DFT results

Q: What does r²SCAN+rVV10 give for Sr2Pd (space group Pnma, No. 62)?
A: The calculated density is 4.87 g cm⁻³, the decomposition energy (negative if stable) is 47 meV/atom, the E_coh is 3.17 eV per atom and the electronic density of states at the Fermi level N(EF) is 0.36 per eV per atom.

Task: estimate the r²SCAN+rVV10 result for ScSbSe3 (space group R3m, No. 160).
Answer: E_form -1.1 eV per atom

Q: What does r²SCAN+rVV10 give for PbTa3S6 (space group P63/mcm)?
A: The magnetic moment is 0.0 Bohr magnetons per atom.

Task: estimate the DFT (PBEsol) result for Hf2Ta2C3 (space group C2/m, No. 12) (compare: mixture).
Answer: volume calculated with the PBEsol functional 13.04 A^3/atom and PBEsol formation enthalpy ΔHf at 0 K -0.839 eV per atom

Task: estimate the DFT (r2SCAN) result for Ba3Ti3O6(BO3)2 (space group P31m, No. 157).
Answer: calculated density 4.95 g cm⁻³ and E_coh 6.55 eV per atom

Q: What does r²SCAN with independent particles and HSE06's gap, at long wavelengths give for NaTaN2 (space group R-3m) (gap: HSE06, wavelength: 589, thickness: 500)?
A: The long-wavelength refractive index (IPA) is 2.698 and the static birefringence Δn (IPA) is 0.587.

Task: estimate the DFT (r2SCAN) result for CuPt2S4 (space group P2/m, No. 10).
Answer: r2SCAN-BTE κl ∥ a at 300 K 11.13 W m-1 K-1, lattice thermal cond. κ_latt ∥ b (T = 300 K, r2SCAN, Boltzmann eq.) 10.83 W m-1 K-1, lattice thermal conductivity along the c axis at 300 K (BTE, r2SCAN) 8.04 W m-1 K-1, Λ at κ_cum/κL = 0.5 (r2SCAN phonon BTE, 300 K) 117.8 nm, isotopically pure average lattice thermal conductivity at 300 K (r2SCAN, BTE) 10.31 W m-1 K-1 and four-phonon scattering rate of heat-carrying phonons normalized to their total rate at 300 K (Boltzmann equation, r2SCAN functional) 11.3 %

Task: estimate the DFT (r2SCAN) result for purple plague (AuAl2).
Answer: incompressibility 119 GPa

Task: estimate the r²SCAN, for the best-conducting or the mean polarisation result for Heusler Co2ZrSn (space group Fm-3m) (remark: above a zero of ε1 at 0.65 eV that is too damped to count).
Answer: lowest plasmon energy for the most conductive or the average polarisation 17.36 eV

Q: What does an optimally tuned hybrid (PBE-based, with a spin-orbit correction) give for In2AlP3 (space group Cc, No. 9)?
A: The theoretical Eg^dir − Eg (optimally tuned hybrid) is 0.00 eV.

Q: What does r²SCAN with the coupling to phonons give for ScZr2N3 (space group I4/mmm, No. 139)?
A: The r2SCAN Sommerfeld coefficient is 5.23 mJ/(mol K²).

Task: estimate the r²SCANh result for ZnInGaO4 (space group R3m).
Answer: mean atomic volume 12 A^3/atom